First-principles data

Formula & Case & Theory & Remark & Isotropic ¹⁴N hyperfine coupling a [MHz] & Axial ¹⁴N hyperfine coupling b (A∥ = a + 2b) [MHz] \\
\hline
w-AlN & (Hf_Al + Hf_Al) complex, charge -1, spin 1/2, about Cs symmetry, nucleus: N with 2 Al at 1.77 to 1.83 Å and 2 Hf at 2.09 Å, 2.09 Å from the atom with the most spin & r2SCAN on HSE06 geometries & in a test radical the isotropic part was over 25% off the all-electron value & 4.79 & 2.01 \\